{"formula": "TmCd₃", "sg": "Cmcm, no. 63", "xc": "r²SCAN", "elastic stiffness C44 [GPa]": 31.8, "elastic stiffness C55 [GPa]": 47.3, "elastic stiffness C66 [GPa]": 26.7}
{"formula": "La₈CoRu₂", "sg": "C2/m, no. 12", "xc": "r²SCAN", "electric field gradient (EFG) Vzz at cobalt nuclei [×10²¹ V/m²]": 4.62, "quadrupole asymmetry parameter for cobalt": 0.55, "abs(CQ) for Co [MHz]": 46.9, "highest ν_NQR(Co) [MHz]": 9.73, "electric field gradient (EFG) Vzz at ruthenium nuclei [×10²¹ V/m²]": -13.0, "quadrupole asymmetry parameter for ruthenium": 0.08}